Calculated properties

Calculations on fluorite-type CoF₂ with r2SCAN+U yield a C11 of 286 GPa, a C12 of 64.8 GPa and a C44 of 26.9 GPa.
With r2SCAN meta-GGA, we obtain for Ca6AgGa [I4/mmm] a C11 of 44.2 GPa, a C12 of 15.7 GPa, a C13 of 17.6 GPa, a C33 of 35.6 GPa, a C44 of 18.8 GPa and a C66 of 18.6 GPa.
With r2SCAN meta-GGA, we obtain for rhombohedral PdRhF₆ [R3̄] a C11 of 82.0 GPa, a C12 of 25.4 GPa, a C13 of 47.1 GPa, a C33 of 103 GPa, a C44 of 36.9 GPa and a C14 of -15.6 GPa.
Calculations on triclinic C₂₀H₃₆N₄O₁₀ [P1̄] with r2SCAN+rVV10 yield a C11 of 37.8 GPa, a C12 of 19.8 GPa, a C13 of 22.9 GPa, a C22 of 22.2 GPa, a C23 of 13.5 GPa and a C33 of 52.6 GPa.
Calculations on La2NiPtN [P21/m] with r2SCAN meta-GGA yield a C44 of 25.6 GPa, a C55 of 22.4 GPa, a C66 of 32.8 GPa, a C15 of 10.0 GPa, a C25 of 2.5 GPa and a C35 of -4.1 GPa.
With r2SCAN meta-GGA, we obtain for gamma-BiB₃O₆ a C46 of 3.6 GPa.
Calculations on orthorhombic Ba₄MnTaO₈ [Cmmm] with r2SCAN+U (remark: elastically unstable) yield a C11 of 197 GPa, a C12 of 68.6 GPa, a C13 of 59.6 GPa, a C22 of 193 GPa, a C23 of 64.9 GPa and a C33 of 198 GPa.
Calculations on Ca2BN2Cl [Pnma] with r2SCAN meta-GGA yield a C44 of 27.1 GPa, a C55 of 24.5 GPa and a C66 of 31.0 GPa.